| Crystal | Space group | Case | Theory | Remark | Energy relative to bcc [meV per atom] |
|---|---|---|---|---|---|
| hcp Cu | P63/mmc | - | MEAM (force field) | - | -73.94 |
| hcp barium | P63/mmc, no. 194 | - | PET-OMAD-S (machine-learned potential) | - | -0.65 |
| cubic Fe (iron) | Im-3m, no. 229 | starting from orthorhombic Fmmm | DFT-PBE | doubtful: it includes the strain energy of another functional's geometry | -3.22 |
| hcp tantalum | - | - | spline MEAM (force field) | - | 223.8 |
| rhombohedral K (potassium) | R-3m, no. 166 | - | DFT (LDA) | doubtful: it includes the strain energy of another functional's geometry | -4.38 |
| hcp zirconium | - | - | EAM (force field) | - | -51.71 |
| cubic Yb (ytterbium) | Fm-3m, no. 225 | - | DFT-PBEsol | doubtful: it includes the strain energy of another functional's geometry | 32.02 |
| In | R-3m | - | DFT-PBEsol | doubtful: it includes the strain energy of another functional's geometry | -9.50 |